Computed values

Crystal; System; Method; Remark; Isotropic part of the ⁶⁷Zn hyperfine interaction [MHz]; Principal ⁶⁷Zn hyperfine coupling constant of smallest magnitude [MHz]; Principal ⁶⁷Zn HFCC (middle in magnitude) [MHz]; Zinc-67 principal hyperfine parameter A of largest magnitude [MHz]
amorphous InGaZnO4 of low density (5.24 g/cm³); "Zn atom (neighbours O at 1.90, 1.93 and 2.13 Å; nearest metal Ga at 2.75 Å; 1.7 Å from the defect) at an O vacancy (charge +1; the missing O was bonded to 1 In and 2 Zn; nearest metals Zn at 1.7 Å, In at 2.2 Å, Zn at 2.3 Å, Zn at 3.7 Å and In at 4.0 Å)"; HSE06 on r2SCAN geometries; "not checked against measurements; a learned potential made the glass; the isotropic part lacks core polarization; this form is never the stable one in HSE06"; 153; 144; 147; 169